{"compound": "alpha-quartz SiO2", "space_group": "#154", "system": "(P_Si + Ga_Si) complex, charge +1, spin 1/2, about C1 symmetry, nucleus: Ga with 4 O at 1.75 to 1.92 Å, part of the defect, 1.92 Å from the atom with the most spin", "method": "r2SCAN on HSE06 geometries", "remark": "HSE06, which gave the structure, may spread the hole too far; the isotropic part lacks core polarization; in a test radical the isotropic part was over 25% off the all-electron value", "isotropic ⁶⁹Ga hyperfine coupling a [MHz]": -91.0, "axial ⁶⁹Ga hyperfine coupling b (A∥ = a + 2b) [MHz]": 2.04}
{"compound": "interstitial H near the interface of SiO2 on relaxed Si0.25Ge0.75(001)", "system": "8.6 Å deep in Si0.25Ge0.75 (interface 1), coordination 1 Ge + 1 Si in charge state +1, 1 Si in charge state -1", "method": "HSE06", "remark": "one site in one model; a metastable level; this method missed its lab check", "transition level above valence band of Si0.25Ge0.75 (+1/0) [eV]": 0.61, "transition level below conduction band of Si0.25Ge0.75 (+1/0) [eV]": 0.22, "transition level above valence band of amorphous SiO2 (+1/0) [eV]": 4.98, "transition level below conduction band of amorphous SiO2 (+1/0) [eV]": 2.49, "transition level above valence band of Si0.25Ge0.75 (0/-1) [eV]": 0.04, "transition level below conduction band of Si0.25Ge0.75 (0/-1) [eV]": 0.79}
{"compound": "MgO", "system": "point defect Ag_Mg, charge +2, spin 1/2, about D4h symmetry, nucleus: Mg with 6 O at 2.04 to 2.11 Å, 4.28 Å from the atom with the most spin, mean of 2 alike", "method": "HSE06", "remark": "the isotropic part lacks core polarization", "principal ²⁵Mg hyperfine value (smallest in size) [MHz]": -0.44, "principal ²⁵Mg hyperfine value (middle in size) [MHz]": -0.44, "principal ²⁵Mg hyperfine value (largest in size) [MHz]": -2.15}
{"compound": "cubic CoAl", "space_group": "#221", "system": "under negative hydrostatic pressure", "method": "r2SCAN", "remark": "run without spin, though a magnetic state lies lower at the highest stress", "lowest phonon frequency (over a small supercell's wavevectors without the translations, negative if imaginary, at 12% mean linear strain) [THz]": 2.84}
{"compound": "grain-boundary diffusion of Si in the bcc W Σ13 (510)[001] symmetric tilt boundary", "method": "PBEsol", "remark": "the same calculation in r2SCAN missed its lab check", "migration barrier of the pair of substitutional Si and a vacancy on W sites (along [1-50]) [eV]": 4.53, "migration barrier of the Si interstitial or interstitialcy (along [001]) [eV]": 3.49}
{"compound": "rearranged OH-terminated amorphous InGaZnO4 after adsorption of 6.9 HCl/nm²", "system": "1.16 nm^2 surface supercell", "method": "r2SCAN+rVV10", "remark": "a rebuilt layer, which a real surface needn't reach; from a provisional projection; one patch of a glass that a learned potential made", "mean ICOHP of the intact back bonds to O after the modification (lifted surface Zn bonded to 2 Cl of the added atoms) [eV]": -1.97}
{"compound": "Ge(100)-(2×1), with one F on each dimer atom", "system": "etch step (*Ge)2(*GeF)GeF + NH3(g) → (*Ge)2(*GeF)Ge(NH2) + HF(g) (NH3 replacing F), 1.28 nm² cell", "method": "RPBE//r2SCAN+rVV10", "remark": "not checked against measurements", "adsorption energy before reaction (negative if bound) [eV]": -0.32, "reaction energy (from the separated reactants to the separated products) [eV]": 0.32, "reaction energy (from the separated reactants to the separated products, at the best site found) [eV]": 0.26, "reaction energy (from the separated reactants to the adsorbed products, before desorption) [eV]": 0.10, "desorption energy of the gaseous product [eV]": 0.23}
{"compound": "rutile (TiO2)", "system": "point defect Mo_Ti, charge +1, spin 1/2, about Cs symmetry, nucleus: Ti with 6 O at 1.91 to 2.02 Å, 2.99 Å from the atom with the most spin, mean of 2 alike", "method": "PBEsol on HSE06 geometries", "remark": "hardly checked against measurements for such a metal; its structure isn't quite that of the measured centre", "isotropic ⁴⁷Ti hyperfine coupling a [MHz]": -8.61, "axial ⁴⁷Ti hyperfine coupling b (A∥ = a + 2b) [MHz]": -0.11}
{"compound": "gaseous AlH2(iPr)", "system": "name: dihydrido(isopropyl)aluminium", "method": "binary-encounter-Bethe (BEB) theory on G0W0 levels//ωB97X-D3(BJ)", "remark": "not checked against measurements", "total electron-impact ionization cross section at 10 eV [Å²]": 0.0472, "total electron-impact ionization cross section at 12 eV [Å²]": 0.497, "total electron-impact ionization cross section at 15 eV [Å²]": 2.09, "total electron-impact ionization cross section at 20 eV [Å²]": 5.42, "total electron-impact ionization cross section at 30 eV [Å²]": 9.81, "total electron-impact ionization cross section at 50 eV [Å²]": 12.9}
{"compound": "a shorted capacitor of polar (Pca21) Hf0.5Zr0.5O2 (001) between O-ended RuO2(100) electrodes", "system": "8 cation planes thick, ordered alloy, rutile RuO2 strained to fit the film, abrupt single-domain model, polarization counted from cubic fluorite, with 1/2 O added and 1/2 H added for each outermost cation at its top interface, polarized toward the top interface", "method": "RPBE on r2SCAN+rVV10 geometries", "remark": "the same calculation in HSE06 missed its lab check; sensitive to spin", "electron barrier (interface that the polarization points away from) [eV]": 3.34, "electron barrier (interface that the polarization points toward) [eV]": 3.49, "hole barrier (interface that the polarization points away from) [eV]": 0.87, "hole barrier (interface that the polarization points toward) [eV]": 0.72}
{"compound": "cubic Nb", "space_group": "#229", "system": "under (112)[11-1] shear, all other stress components relaxed", "method": "RPBE", "remark": "not checked against measurements; in r2SCAN an instability sets in before the peak", "engineering shear strain at the peak stress [%]": 42}
{"compound": "baddeleyite-type HfO2", "system": "(V_O + Ca_Hf) complex, O site surrounded by 3 Hf atoms averaging 2.08 Å away, m_tot(q = -1) = 1 μB, m_tot(q = -2) = 0 μB, q = -2 not in its ground-state configuration", "method": "r2SCAN", "remark": "the host also self-traps holes; such values missed their lab check", "emission width at 0 K (hole capture at charge -2) [eV]": 0.47}
{"compound": "EtCpH* on Rh(100)", "system": "EtCpH: 1-ethylcyclopentadiene", "method": "RPBE//rev-vdW-DF2", "remark": "the same calculation in rev-vdW-DF2 missed its lab check", "adsorption energy (negative if bound) [eV]": -0.78, "formation energy (against CH4(g) and H2(g)) [eV]": 7.17}
{"compound": "Br in place of one Ni atom 4.3 Å below the Al-terminated NiAl(100) surface", "method": "rev-vdW-DF2", "remark": "this method missed its lab check on pure metals; the clean slab may be magnetic; run without spin, though it may be magnetic", "substitution energy (Br taken from gaseous HBr minus ½ H2, Ni returned to ferromagnetic solid Ni) [eV]": 4.60}
{"compound": "gaseous V(NtBu)H3", "system": "name: (tert-butylimido)trihydridovanadium", "method": "CCSD(T)//ωB97X-D3(BJ)", "remark": "not checked against measurements; a large triples correction; lacks the spin-orbit correction", "adiabatic ionization energy (the cation is rearranged) [eV]": 7.00}
{"compound": "reaction Ru(C2H5)Cp(CO)2* → Ru(C2H5)(CO)2* + (Cp)* on Ru(0001) precovered with 1.9 (Cp) per nm²", "system": "cell cross-section 1.59 nm^2", "method": "RPBE//rev-vdW-DF2", "remark": "DFT didn't follow the whole path; the reactant is unbound in this method, so this means little", "activation barrier from the adsorbed reactant [eV]": 1.26}
{"compound": "second reaction intermediate of Sc-N bond breaking in the wet etching of ScN by aqueous HF2⁻ (cluster model ScCl2(H2O)-NHSc(OH)2(H2O))", "system": "3 further explicit waters, etchant at 1 mol/L, a path on which the metal first binds the new group; at this point: with the bond whole and a new group other than water on the metal", "method": "B3LYP-D4/C-PCM", "Sc-N distance (bond to the leaving group) [Å]": 2.226}
{"compound": "hexagonal MoP", "space_group": "#187", "system": "Li_i migration", "method": "optB86b-vdW on r2SCAN geometries", "remark": "not checked against measurements", "migration barrier (along [001]) [eV]": 2.13, "upper bound on the migration barrier (in all three dimensions) [eV]": 3.29, "solution energy at the highest saddle (against bulk Li) [eV]": 3.94}
{"compound": "acidic Si–O hydrolysis (cluster: Si(OH)F2-OSiH3, model for: SiO2, etchant: aq. H3O⁺)", "system": "plus 2 explicit H2O, etchant conc. 1 M, proceeding associatively", "method": "PBE0-D3(BJ)/SMD//B3LYP-D4", "remark": "this method missed its lab check; probably too high, as the hydronium must stay beside the bond", "Gibbs energy of the third intermediate relative to the separated reactants (adduct, 25 °C) [kJ/mol]": 70.6, "Gibbs energy of the fourth transition state relative to the separated reactants (Si-O breaks, 25 °C) [kJ/mol]": 73.2, "Gibbs energy of the product complex relative to the separated reactants (25 °C) [kJ/mol]": 41.3}
{"compound": "interstitial O2 in an amorphous In–Ga–Zn oxide with atomic ratio In:Ga:Zn = 1:3:2", "system": "averaged over void-adjacent sites", "method": "r2SCAN", "remark": "a learned potential made the glass; not checked against measurements; it may sooner change its charge at most sites; a lower hop is often missed; one hop doesn't show how mobile it is; the sites that gave a value needn't be typical", "lowest single-hop barrier (charge 0, O2 moves to another place) [eV]": 1.75}
{"compound": "W at the Σ5 (001) twist grain boundary in fcc Ir", "system": "one solute atom per 0.74 nm²", "method": "r2SCAN", "remark": "not checked against measurements", "free-surface segregation energy from a substitutional site in bulk Ir (negative if bound) (solute at its most stable site on either fracture surface) [eV]": -0.36}
{"compound": "the gas-phase dissociative ionization e⁻ + CuCl(C2Me2) → Cu(C2Me2) + Cl⁺ + 2 e⁻", "system": "C2Me2: 2-butyne", "method": "CCSD(T)//ωB97X-D3(BJ)", "remark": "not checked against measurements", "thermochemical threshold energy at 0 K [eV]": 18.07}
{"compound": "amorphous SiO2 on amorphous InGaZnO4 (model 2)", "system": "O vacancy with added H (charge +1; 0.1 Å into the amorphous SiO2 from the interface; nearest its centre are H at 0.0 Å, Si at 1.5 Å and O at 2.4 Å) in a stack", "method": "PBEsol on HSE06 geometries", "remark": "atoms' shifts narrowly missed their lab check; one small model of the interface; includes a wider rearrangement of the stack", "initial-state O 1s binding-energy shift caused by the defect (one atom 3.5 Å from the defect's centre) [eV]": 0.26, "initial-state Zn 2p binding-energy shift caused by the defect (one atom 3.5 Å from the defect's centre) [eV]": 0.67, "initial-state In 3d binding-energy shift caused by the defect (one atom 3.8 Å from the defect's centre) [eV]": 0.26, "initial-state O 1s binding-energy shift caused by the defect (one atom 3.8 Å from the defect's centre) [eV]": 0.21}
{"compound": "In2O3 (amorphous)", "system": "O atom (bonded to 3 In; 3.99 Å from the defect) at an O vacancy holding one H (charge +1; as H on metal; the missing O was bonded to 4 In; nearest metals In at 2.0 Å, In at 2.1 Å, In at 2.2 Å, In at 2.9 Å and In at 3.5 Å)", "method": "LAK on r2SCAN geometries", "remark": "such values missed their lab check; a learned potential made the glass", "quadrupole coupling C_Q of ¹⁷O [MHz]": 4.24}